{"formula": "the gas-phase reaction Mo(O)HBr2 → MoOBr + HBr", "xc": "PBE0-D3(BJ)", "remark": "not checked against measurements; the saddle lies below the separated products; the products need a change of spin", "one-step enthalpy of the transition state relative to the reactants at 298 K [kJ/mol]": 223.6, "activation entropy ΔS‡ at T = 298 K and p = 1 bar for a single step [J/(mol K)]": 12}
{"formula": "the gas-phase reaction ZnCl(OtBu) → ZnCl(OH) + Me2C=CH2", "xc": "ωB97M(2)//PBE0-D3(BJ)", "remark": "not checked against measurements", "one-step enthalpy of the transition state relative to the reactants at 298 K [kJ/mol]": 242.6}